| compound | space group | case | method | remark | result |
|---|---|---|---|---|---|
| amorphous form of InGaZnO4 | - | O atom (bonded to 1 In, 1 Ga and 1 Zn; 3.94 Å from the defect) at an O vacancy (charge +2; the missing O was bonded to 4 Zn; nearest metals Zn at 2.3 Å, Zn at 2.4 Å, Zn at 2.4 Å, Zn at 3.3 Å and Zn at 3.4 Å) | r²SCAN | not checked against measurements; a learned potential made the glass; without the cell's charged background, about 0.2 eV higher per unit of positive charge; with the core hole its sign may differ | O 1s binding energy shift without final-state effects, relative to the O average in the defect-free film -0.58 eV; initial-state ΔBE(O 1s) vs. the same atom without the defect 0.15 eV |
| zinc blende Si0.5Ge0.5 | F-43m, #216 | point defect Ni_Si, an ordered alloy, charge -1, spin 1/2, about Cs symmetry, nucleus: Si with 4 Ge at 2.40 to 2.43 Å, 3.71 Å from the atom with the most spin, mean of 2 alike | HSE06 | not the lowest state that a search found; not HSE06's ground state; the isotropic part lacks core polarization | isotropic ²⁹Si hyperfine parameter A_iso -17.7 MHz; axial component b of the ²⁹Si hyperfine tensor (A∥ = a + 2b) -1.29 MHz |
| α-Ge | - | V_Ge-Bi_Ge associate, at the measured lattice, charge -2, spin 1/2, about Cs symmetry, nucleus: Ge with 4 Ge at 2.45 to 2.46 Å, 4.26 Å from the atom with the most spin, mean of 2 alike | HSE06 | probably depends on the cell's size; sensitive to the k-mesh | atomic spin population (Voronoi partitioning) 0.018 electrons; net s-electron spin within the atom's projector augmented-wave sphere 0.001 electrons; p-orbital spin population in the atom's PAW sphere 0.010 electrons |
| gas-phase H2O activation by RuCl4 through oxidative addition to yield RuH(OH)Cl4 | - | - | ωB97M-V//ωB97X-D3(BJ) | spin-contaminated | Eckart tunnelling correction κ (triplet path, highest transition state, 100 °C) 1; Eckart tunnelling correction κ (triplet path, highest transition state, 200 °C) 1; Eckart tunnelling correction κ (triplet path, highest transition state, 300 °C) 1; Eckart tunnelling correction κ (triplet path, highest transition state, 400 °C) 0.99 |
| polar orthorhombic (Pca21) ZrO2 | - | clamped to the polar phase's (011) plane at +1% biaxial strain, in its own lowest orientation | r²SCAN+rVV10 | - | unit-cell volume per cation site 34.29 Å³; mean in-plane stress (tensile positive) 3.4 GPa |
| Y at the Σ11 (332)[1-10] symmetric tilt grain boundary in bcc Mo | - | one solute atom per 0.93 nm² | r²SCAN | not checked against measurements | free surface segregation energy E_seg (bulk Mo substitutional reference, most stable site on either fracture surface, exothermic negative) -3.50 eV |
| monoclinic HfO2 | - | Zr_Hf-Ba_Hf associate, charge -2, atom: O with 1 Zr at 1.93 Å, 1 Hf at 2.05 Å and 1 Ba at 2.40 Å, 1.9 Å from the defect | HSE06 ΔSCF on r²SCAN geometries | such values missed their lab check | ΔE_B(O 1s) relative to the same site in the perfect lattice -1.07 eV; O 1s core-level binding energy shift relative to the average over O sites in the perfect crystal -1.33 eV |
| bare Ir(111) | - | ordered monolayer of the thiol C11H25NS (R-SH → RS* + ½ H2, R = 11-aminoundecyl), 4.49 molecules per nm², 2 per cell | optB88-vdW on rev-vdW-DF2 geometries | not checked against measurements; a thicker slab probably binds a little more strongly | average reaction energy per adsorbate (uncoated surface and gas as reference, negative = favourable) -3.03 eV |